DFT (r2SCAN) predicts that Ba3Ir2Zn7 in No. 139 has a shear modulus G of 17.5 GPa, a Young modulus of 46.9 GPa, a Poisson ratio of 0.34, a ρ of 6.59 g/cm^3, a bulk modulus −V(∂P/∂V) of 47.0 GPa and a universal anisotropy index A^U of 7.9.
hybrid DFT (HSE06) gives Na2PtBr4 in No. 139 a computed smallest valence-to-conduction band separation at the same k-point of 2.78 eV, a bandgap calculated with spin–orbit coupling (SOC) of 2.57 eV and a computed SOC-corrected minimum direct gap of 2.65 eV.
r2SCAN+rVV10 gives AgSe2Cl in No. 14 a hole effective mass along b of 1.2 m_0, a hole eff. mass (16° from bc-plane normal) of 2.2 m_0 and an effective mass of holes at 16° to the c-axis of 5.0 m_0.
DFT (r2SCAN) predicts that Sc5Si2Bi in No. 140 has a number of electrons in occupied 6p states per Bi atom of 4.0 and an occupied Bi 6p band center relative to the Fermi level of -3.31 eV.
DFT (r2SCAN) predicts that Ca2ScZrO6 in P21/c has a plasma energy of 1.24 eV, a root-mean-square Fermi velocity of 1.01 ×10⁵ m/s, a product of resistivity and mean free path of 35.5 ×10⁻¹⁶ Ω m², a smallest intraband plasma frequency of 0.84 eV, a ħω_p (max) of 1.73 eV and a product of bulk resistivity and mean free path (ρ0λ) along the optimal axis of 19.3 ×10⁻¹⁶ Ω m².
DFT (r2SCAN) gives MnCu2Al3 in No. 123 a density of electronic states at εF of 0.25 per eV per atom.
DFT (r2SCAN) predicts that Nb2MoRh in No. 123 has a density of electronic states at εF of 0.79 per eV per atom.
DFT (r2SCAN) gives MgCuP in No. 189 a number of electrons in occupied 3d states per Cu atom of 9.8, an occupied Cu 3d band center relative to the Fermi level of -4.00 eV, a number of electrons in occupied 3p states per P atom of 4.8 and an occupied P 3p band center relative to the Fermi level of -4.56 eV.
r2SCAN+rVV10 gives TlCd3Cl7 in No. 12 a DOS effective mass md* of the conduction band of 0.66 m_0, an effective density of states for electrons at T = 300 K of 1.4e+19 cm^-3, a spacing of the two lowest CBs of 1.84 eV, a valence-band hole effective mass of 1.0 m_0, a mh* (DOS) of 1.5 m_0 and an effective DOS Nv (T = 300 K) of 4.5e+19 cm^-3.
DFT (r2SCAN) predicts that Nb2Rh3Zn in No. 123 has a shear modulus G of 74.1 GPa, a Young modulus of 200 GPa, a Poisson ratio of 0.35, a ρ of 10.4 g/cm^3, a bulk modulus −V(∂P/∂V) of 218 GPa and a universal anisotropy index A^U of 0.35.
DFT (r2SCAN) predicts that Ta4GaC2As in No. 187 has an electric field gradient Vzz at As of -1.01 ×10²¹ V/m², a η of the EFG at As of 0.00, an absolute value of the nuclear quadrupole coupling constant of arsenic of 7.62 MHz and a highest As NQR frequency of 3.81 MHz.
DFT (r2SCAN) gives Sr4Au9Al13 in No. 187 a plasma energy of 3.81 eV, a root-mean-square Fermi velocity of 5.58 ×10⁵ m/s, a product of resistivity and mean free path of 20.1 ×10⁻¹⁶ Ω m², a smallest intraband plasma frequency of 2.66 eV, a ħω_p (max) of 5.43 eV and a product of bulk resistivity and mean free path (ρ0λ) along the optimal axis of 10.2 ×10⁻¹⁶ Ω m².